Calculated properties

| Crystal | Symmetry | System | Method | Result |
|---|---|---|---|---|
| In4AsP2Sb at −1.3% strain | - | - | HSE with spin-orbit coupling, exact exchange interpolated by composition | energy of the lowest X or L valley above the Γ valley 0.836 eV |
| In3I2Br | Cmcm | - | DFT (r2SCAN) | mass density 5.18 g/cm3; formation energy with respect to competing phases 4 meV/atom; cohesive energy 2.45 eV per atom |
| AgCuO2 | P63/mmc | no spin | DFT (r2SCAN) | mass density 7.19 g/cm3; cohesive energy 3.53 eV per atom; D(E_F) 0.819 per eV per atom |
| (001)-oriented PbOF surface | P-4m2, tetragonal | - | DFT (r2SCAN) | γ_surf 0.12 J/m2 |
| Pb2ZnTeO6 | R-3 | - | DFT (r2SCAN) | atomic volume 12.9 Å^3/atom |
| MnBrCl | P3m1, trigonal | - | r2SCAN+rVV10 | E_exfol 12.7 meV/Å² |
| (110)-oriented InAlSiSe₄ surface | I222, orthorhombic | - | DD-RSH-CAM, with the vacuum from r2SCAN | ionisation energy (DD-RSH-CAM) 5.83 eV; electron affinity χ calculated with DD-RSH-CAM 2.46 eV |
| Ba2ZnAsN | P-1 | - | DFT (r2SCAN) | calculated bandgap 1.32 eV |
| ZrTi₂Al | Cmcm, orthorhombic | - | DFT (r2SCAN) | atomic volume 18.2 Å^3/atom |
| Be₂SiS₄ | I-4, tetragonal | - | DFT (r2SCAN) | formation energy per atom -0.97 eV per atom |
| CsMo₂As₂ | I4/mmm, tetragonal | - | r2SCAN+rVV10 | mass density 6.58 g/cm3; formation energy with respect to competing phases 10 meV/atom; cohesive energy 4.17 eV per atom; D(E_F) 0.14 per eV per atom |
| GaAl | P3m1, trigonal | - | r2SCAN+rVV10 | atomic volume 16.6 Å^3/atom |